Simulation summary

With HSE06, we obtain for a missing indium atom near the interface of In0.5Ga0.5As coherently grown on InP(001) (6.7 Å into the InP from interface 1, at a site bonded to 4 P) (remark: one site in one model; a metastable level; this method missed its lab check) an ε(-2/-3) − E_VBM, In0.5Ga0.5As of 0.48 eV, an E_C − E_t (-2/-3, In0.5Ga0.5As) of 0.04 eV, an ε(-2/-3) − E_VBM, InP of 0.94 eV and an E_C − E_t (-2/-3, InP) of 0.38 eV.
With HSE06, we obtain for an O vacancy carrying 2 added H near the interface of an Al2O3 layer on As-terminated In0.5Ga0.5As(001) (1.0 Å into the amorphous Al2O3 from interface 1, the upper As-terminated (001) face of In0.5Ga0.5As against Al2O3) (remark: one site in one model; a metastable level; includes a wider rearrangement of the stack; this method missed its lab check) an ε(-1/-2) − E_VBM, In0.5Ga0.5As of 0.24 eV.